Simulation summary

BH3 adsorbed on the Mo(321) surface was studied in rev-vdW-DF2, where its nearest surface Mo distance from adsorbate B equals 2.36 Å, its nearest surface Mo distance from adsorbate H equals 1.90 Å and its r_max(B–H), adsorbate-internal bonds equals 1.39 Å.